DFT results

reaction Ir(EtCp)(chd)* → Ir(EtCp)* + chd* on Ir(211) precovered with 5.5 H per nm², 1.82 nm² cell, chd: 1,3-cyclohexadiene by optB88-vdW//rev-vdW-DF2 (remark: the same calculation in rev-vdW-DF2 missed its lab check on clean surfaces' barriers; DFT didn't follow the whole path; the saddle is mainly another motion than the bond's breaking; the clean surface's value is doubtful) → transition-state destabilization relative to the clean surface, both energies referenced to the gas (positive = less stable) 2.17 eV
reaction MoO2(acac)2* → MoO2(acac)* + acac* on Mo(110) precovered with 1.1 acac per nm², 1.75 nm² cell, acac: acetylacetonate by rev-vdW-DF2 (remark: this method missed its lab check on clean surfaces' barriers; the barrier may be far too high, as the path may not begin at the reactant's lowest pose; the search may have missed a lower arrangement of the layer; the clean surface's value is doubtful) → transition-state destabilization relative to the clean surface, both energies referenced to the gas (positive = less stable) 0.27 eV
the reaction Ti(CH3)2Cp2* + H* → Ti(CH3)2(Cp)* + CpH* on Si-terminated C54-TiSi2(111) precovered with 13.2 H per nm², 1.82 nm² cell by r2SCAN+rVV10//rev-vdW-DF2 (remark: the same calculation in rev-vdW-DF2 missed its lab check on clean surfaces' barriers; the layer has a lower arrangement that the search missed; the surface itself rearranges; the layer rearranges into a lower form than its reference; the search may have missed a lower arrangement of the layer; may include a further rebuilding of the surface; only an estimate, as no saddle converged; the clean surface's cell may differ in width; the clean surface's value is doubtful) → transition-state destabilization relative to the clean surface, both energies referenced to the gas (positive = less stable) -0.31 eV
the reaction Ta(CH3)3Cl2* → Ta(CH3)2Cl2* + CH3* on Al-terminated Al3Ta(110) precovered with 17.2 H per nm², 1.4 nm² cell by RPBE//rev-vdW-DF2 (remark: the surface itself rearranges; the layer rearranges into a higher form than its reference, and a lower one may exist; the search may have missed a lower arrangement of the layer; may include a further rebuilding of the surface; only an estimate, as no saddle converged; DFT didn't follow the whole path; the clean surface's value is doubtful; it binds differently on the clean surface) → transition-state destabilization relative to the clean surface, both energies referenced to the gas (positive = less stable) 0.73 eV
the reaction HCOOH* → HCO* + OH* on Ru(0001) precovered with 3.1 Me-amd per nm², 1.59 nm² cell, Me-amd: N,N'-dimethylacetamidinate by rev-vdW-DF2 (remark: this method missed its lab check on clean surfaces' barriers; it binds differently on the clean surface; the clean surface's cell may differ in width) → transition-state destabilization relative to the clean surface, both energies referenced to the gas (positive = less stable) 0.59 eV
reaction NbF<sub>5</sub>* + Si* → NbF<sub>4</sub>* + SiF* on Si-terminated NbSi<sub>2</sub>(10-12) precovered with 13.7 Si per nm², 1.53 nm² cell by optB88-vdW//rev-vdW-DF2 (remark: the same calculation in rev-vdW-DF2 missed its lab check on clean surfaces' barriers; the layer has a lower arrangement that the search missed; the surface itself rearranges) → transition-state destabilization relative to the clean surface, both energies referenced to the gas (positive = less stable) -0.24 eV
reaction Cu(hfac)(cod)* → Cu(hfac)* + cod* on Al-terminated θ-CuAl2(001) precovered with 1.6 CH3CH(CH2)CH3 per nm², 1.83 nm² cell, cod: 1,5-cyclooctadiene, hfac: hexafluoroacetylacetonate by RPBE//rev-vdW-DF2 (remark: the layer has a lower arrangement that the search missed; the saddle has no imaginary mode on a rigid slab; the surface itself rearranges; the layer rearranges into a lower form than its reference; the clean surface's value is doubtful; further bonds break past the saddle) → transition-state destabilization relative to the clean surface, both energies referenced to the gas (positive = less stable) 0.61 eV
hydrogen transfer to the surface (SiH<sub>3</sub>CH<sub>3</sub>* → SiH<sub>2</sub>CH<sub>3</sub>* + H*) on Si-terminated TaSi<sub>2</sub>(10-12) with an initial Si adatom density of 11.8 nm⁻², 1.53 nm² cell by RPBE//rev-vdW-DF2 (remark: it binds differently on the clean surface) → transition-state destabilization relative to the clean surface, both energies referenced to the gas (positive = less stable) 0.76 eV